DFT results

formula  symmetry  theory  hole effective mass mh* at 24° to the [01−1] axis [m_0]  mh at 3° to [100] [m_0]
C8H8Ag2N6O11Zn  P-1  r2SCAN+rVV10  10  19